Computed values

## α-cristobalite SiO2(101) with 4.9 single silanols per nm², band of the symmetric Si-C stretch of CH3 bonded to Si (mixed with the Si-O stretch of O bonded to C and Si; motion of the slab's own bonds; one mode per cell) at the reacting site after the step O-H* + SiMe3(OMe) → O-SiMe2(OMe)* + CH4, 1.6 nm² cell
rev-vdW-DF2 results
remark: the product may have lower forms
average length of the stretching bonds: 1.857 Å